{"compound": "CaThIBr5", "space_group": "P1", "method": "rev-vdW-DF2", "remark": "doubtful: it includes the strain energy of another functional's geometry", "alloy formation enthalpy from the C2/m parent compounds CaThI₆ and CaThBr₆ [meV per atom]": 1.674}